First-principles data

Au1 Bi2 Sb1 in No. 166, neutral Sb vacancy (V_{Sb}), 28-atom supercell, elemental reference states by MACE-MPA-0 (machine-learned potential) -> E_f 0.34 eV
B2 Ni7 Sc3 in No. 12, neutral N interstitial (N_{i}), 36-atom supercell, elemental reference states by PET-OMat-S (machine-learned potential) -> E_f -0.07 eV
Al1 Ba1 Cu1 Zn1 in No. 160, neutral H interstitial (H_{i}), 32-atom supercell, elemental reference states by PBEsol -> E_f -0.68 eV
ordered ScTe0.5Se0.5 in No. 166, neutral Te self-interstitial (Te_{i}), 28-atom supercell, elemental reference states by r2SCAN -> E_f 3.82 eV
rock-salt AgBr in Fm-3m, neutral Cu interstitial, 32-atom cell, Br-rich by r2SCAN (remark: doubtful) -> E_f 1.90 eV
Ag1 F8 Ga1 Ni2 in No. 65, neutral Ag on the Ni site (Ag_{Ni}), 24-atom supercell, elemental reference states by r²SCAN+rVV10 (remark: doubtful: it includes the strain energy of another functional's geometry) -> E_f 2.17 eV
Ba6 Ga5 O1 in No. 167, neutral Ga vacancy (V_{Ga}) (4-fold site), 24-atom supercell, elemental reference states by HSE06 (remark: doubtful: it includes the strain energy of another functional's geometry) -> E_f 1.87 eV
Co1 K5 O2 Se1 in No. 123, neutral O vacancy (V_{O}), 36-atom supercell, elemental reference states by PBEsol -> E_f 5.77 eV
Al7 Cu2 Sc3 in No. 12, neutral Sc vacancy (V_{Sc}) (16-fold site), 36-atom supercell, elemental reference states by r2SCAN -> E_f 2.99 eV
Ag1 Ga6 La1 in No. 123, neutral Ag vacancy (V_{Ag}), 32-atom supercell, elemental reference states by PET-MAD-S 1.6 (machine-learned potential) -> E_f 0.15 eV
Ge3 Si1 Sn3 in No. 8, neutral Sn vacancy (V_{Sn}) (site 4 of 6), 42-atom supercell, elemental reference states by rev-vdW-DF2 (remark: doubtful: it includes the strain energy of another functional's geometry) -> E_f 0.91 eV
BaCuAsS4 in I-4, neutral S interstitial, 28-atom cell, from the pure elements by LDA (remark: doubtful: it includes the strain energy of another functional's geometry) -> E_f -0.07 eV